At the r2SCAN+rVV10 with HSE06 band edges level, SnS2 on phosphorene (remark: unreliable, as it has next to no gap; this method failed a lab check: barrier for holes) shows a valence-band offset (phosphorene minus SnS2) of 1.84 eV.